akimotoite (MgSiO3) [R-3], (11-20) surface, 4.7 Å film by DFT-LDA → E_vac − E_VBM 6.95 eV
La12AlGaAs2 [No. 139] by GGA-PBE → DOS near E_F (about ±0.4 eV) 1.203 states/eV per atom, alloy formation enthalpy from the P4/mmm parent compounds La6GaAs and La6AlAs 0.141 meV per atom
SnGe3Si2N8 [Pm], neutral N vacancy (site 7 of 8), 28-atom cell by GGA-PBE → calculated largest eigenvalue gap in the neighborhood of the Fermi level 0.854 eV, calculated E_LUMO − E_HOMO 0.000 eV
CaBe2As2 [No. 164] by optB86b-vdW (remark: doubtful: it includes the strain energy of another functional's geometry) → E_f -0.65 eV per atom
W3S5Te [No. 8], sheet, 2L by PBE+D3(BJ) → average nearest-neighbour interatomic distance 2.443 Å, distance between the outermost atomic planes 9.872 Å, average interlayer distance d 6.330 Å
WS2 [P63/mmc], sheet, 2 layers by DFT-LDA → cleavage energy 0.34 J m-2
Si5C3Ge2 [Cm], neutral Ge-on-Si antisite (site 1 of 5), 30-atom cell by r2SCAN+rVV10 → DOS near E_F (about ±0.4 eV) 0.157 states/eV per atom
Ag3Pd [No. 221], neutral Pd vacancy, silver-rich, 32 atoms/cell by GGA-PBE → defect formation energy 0.75 eV
Al5GaSe6, sheet by HSE03 (remark: doubtful) → E_vac − E_VBM 6.16 eV
(010)-oriented orthorhombic Ag2SO4 surface, 8.5 Å thin film by GGA-PBEsol → E_vac − E_VBM 6.15 eV
MgZn2O3 [No. 36], N on the O site (next to 2 Mg and 2 Zn), doped with 16.7% nitrogen by GGA-PBE → net spin magnetic moment per cell 1 Bohr magnetons, highest spin magnetic moment among all atomic sites 0.209 Bohr magnetons
CdTeMoO6 [P-421m] by PBE+D3(BJ) → electron effective mass 1.61 m_e